Simulation summary

The reaction S(g) → S(surface) on initially bare Cu(110), after adsorbing 16.7 S per nm² (0.72 nm² cell) was studied in r²SCAN+rVV10 (remark: this method missed its lab check; a rebuilt layer, which a real surface needn't reach), where its mean energy of reaction for building up this coverage from zero equals -4.16 eV.
Within r²SCAN + Boltzmann transport with a constant mean free path, BaCu2As2 (#139) (at the r2SCAN equilibrium geometry) (remark: this method missed its lab check) is found to have a normal Hall coefficient at 295 K (low field along a, negative for n-type conduction) of 1.02 ×10⁻¹⁰ m³/C, a low-field ordinary Hall coeff. (295 K, B ∥ c, n-type negative) of 1.19 ×10⁻¹⁰ m³/C and a direction-averaged ordinary low-field Hall coefficient RH at 295 K (negative for electrons) of 1.08 ×10⁻¹⁰ m³/C.
Within RPBE//r²SCAN+rVV10, the reaction SiH3* + H* → SiH2* + H2(g) (elimination from an adsorbed fragment; the group's H leaves with the other site's H) at two bonded surface atoms (Si-SiH3 and Si-H) on hydrogen-passivated silicon (110) surface outside the reaction site (1.25 nm² surface cell) (remark: not checked against measurements) is found to have a ΔEr at the best site identified, products at infinite separation of 1.38 eV.
A Ga atom (bonded to 3 C, and to Si and Ti of the surface) of intact adsorbed GaEt3 on clean C54 TiSi2(001) surface (adsorbate coverage of 0.64 per nm²) was studied in PBEsol ΔSCF on r²SCAN+rVV10 geometries (remark: not checked against measurements; the thin slab distorts; the surface is metastable, as it has a lower form; at best metastable, as a reacted form is lower), where its core-level Ga 2p3/2 binding-energy shift (relative to Ga bonded to 3 C in gaseous GaEt3, after adding the adsorbate-free surface's work function) equals -2.75 eV.
(Bi, Ta) co-doped anatase TiO2 (1 Bi_Ti + 1 Ta_Ti in 8 f.u.) (most stable of the configurations tested, unstressed) was studied in PBEsol (remark: the same calculation in r2SCAN+rVV10 missed its lab check; these methods wrongly put other TiO2 phases below rutile), where its relative energy (rutile = 0) equals -76.8 meV per formula unit.
Within DD-PBE0 on HSE06 geometries, substitutional Ge on the Hf site in hafnon (HfSiO4) (charge -1, spin 1/2, about C2v symmetry, nucleus: Hf with 8 O at 2.10 to 2.26 Å, 6.59 Å from the atom with the most spin, mean of 4 alike) (remark: this charge is never the stable one; the isotropic part lacks core polarization) is found to have an isotropic hyperfine coupling constant of ¹⁷⁷Hf of 2.94 MHz and a ¹⁷⁷Hf dipolar HFC A_dip (A∥ = A_iso + 2A_dip) of 0.19 MHz.
Within RPBE ΔSCF on r²SCAN+rVV10 geometries, a C atom (in C8H22MoN4; bonded to 3 H and N; one of 5 alike) of reacted Mo(NMe2)4 (split into C8H22MoN4 (on W) and 2 × H (on W)) on clean W(110) surface (adsorbate coverage of 0.88 per nm²) (remark: its lab check passed, but had no case like this; other products may be lower) is found to have a C 1s binding energy (referenced to the Fermi level, calibrated to one measured line) of 285.15 eV.
HfSi (#62) (0.2 at.% Hf-rich) was studied in RPBE + transition-state theory with r²SCAN vibrations (remark: the same calculation in r2SCAN missed its lab check on diffusion in compounds; a lower path may exist), where its Ea of Si net-transport diffusivity (not tracer) at 300 °C, ∥ c equals 3.16 eV, its log10 of the mass-transport (non-tracer) diffusion coefficient of Si along the c axis in cm²/s at 100 °C equals -46.2, its log10 of the mass-transport (non-tracer) diffusion coefficient of Si along the c axis in cm²/s at 300 °C equals -31.4 and its log10 of the mass-transport (non-tracer) diffusion coefficient of Si along the c axis in cm²/s at 400 °C equals -27.2.